Compound  Symmetry  System  Functional  Remark  Theoretical band gap [eV]
Ir3 V2 Zn1  P4/mmm  (101)-oriented surface, 10.7 Å thin film  HSEsol  -  0.0
Ba3 Pb5  Cmcm  (100)-oriented surface, 11.1 Å thin film  GGA-PBEsol  -  0.0
LiScSi2O6 clinopyroxene  C2/c  (001)-oriented surface, 10.1 Å thin film  HSE  -  4.7
Ca1 La1 S2  -  (110)-oriented film, ~12 Å thick ({100} of the parent cubic lattice)  HSEsol  -  0.0
Cs2 K2 Na4 Se1 Te3  Pm  -  GW (G0W0 from PBEsol)  -  3.1
Al1 Mo1 Ti2  -  (110)-oriented film, around 14 Å in thickness  HSE  -  0.0
Mn1 O6 Pb1 Te1  P312  -  HSE  not the ground state  2.4
TaW  Fd-3m  (311) surface, 3.9 Å film  HISS  -  0.0
Ir1 Ru1  Pmma  -  HISS  -  0.0
Au1 Mg2 Rh1  P4/mmm  (110)-oriented surface, 9.1 Å thin film  r²SCAN  -  0.0
Fe1 Ni3  P4/nmm  (100)-oriented surface, 3.7 Å thin film  GGA-PBEsol  -  0.0
Cu1 Ni1 Se8 Zn4  F-43m  -  r²SCAN  -  0.0